Within PBEsol, tetragonal AlGa$_2$Zr (No. 123) (remark: without LO-TO splitting) is found to have a maximum zone-center phonon frequency (no LO-TO splitting) of 294 cm-1.
Within SCAN, A15 GeMo$_3$ is found to have a D(E) averaged from about 0.4 eV below to about 0.4 eV above E$_F$ of 0.473 states/eV per atom.
Within HSE06+D3(BJ), monoclinic Ga$_3$In$_3$SSe$_5$ (No. 8) ((001) plane strained biaxially by +1%) is found to have a calculated band-gap energy of 1.49 eV.
Nb4CuAgAl6 (C2/m) was studied in r²SCAN (remark: without LO-TO splitting), where its maximum zone-center phonon frequency (no LO-TO splitting) equals 361 cm-1.